Computed values

| Formula | Space group | Case | Method | ΔE_sub [eV] |
|---|---|---|---|---|
| CsNa2F3 | Immm | Br substituting for F (6-fold site), 1 in 15 | GGA-PBEsol | 2.43 |